compound	functional	remark	result
Pnnm FeSe2(101) on F-43m AlAs(110)	r2SCAN+rVV10 with HSE06 band edges	-	valence offset (film less substrate) 0.25 eV; conduction offset (film less substrate) -0.17 eV
Fd-3m Lu2Ti2O7(110) on a Pnnm FeSe2(010) substrate	r2SCAN+rVV10 with HSE06 band edges	-	valence offset (film less substrate) -2.34 eV; conduction offset (film less substrate) 0.38 eV
F-43m ScNiSb(100) on P63/mmc SrAgP(10-10)	r2SCAN+rVV10 with HSE06 band edges	this method missed its lab check	valence offset (film less substrate) 0.02 eV
R-3m Ba3P2O8(0001) on a P3121 GeO2(10-10) substrate	r2SCAN+rVV10 with HSE06 band edges	-	valence offset (film less substrate) 1.61 eV; conduction offset (film less substrate) 3.24 eV
Pnma BaSi2O5(100) on a P63mc PbI2(0001) [4H polytype] substrate	r2SCAN+rVV10 with HSE06 band edges	this method missed its lab check	valence offset (film less substrate) -0.03 eV; conduction offset (film less substrate) 4.60 eV
I-42d CdSnP2(101) on I-42d AgAlSe2(101)	r2SCAN+rVV10	this method missed its lab check	valence offset (film less substrate) 0.26 eV; conduction offset (film less substrate) -0.68 eV
F-43m GaSb(100) on an I-42d ZnSnAs2(100) substrate, coincidence cell 3	HSE06	not checked against measurements	valence offset (film less substrate) 0.47 eV; conduction offset (film less substrate) 0.46 eV
R-3m Ge4As2Te7(0001) on R-3m NiCl2(0001)	r2SCAN+rVV10 with HSE06 band edges	-	valence offset (film less substrate) 2.96 eV; conduction offset (film less substrate) -1.15 eV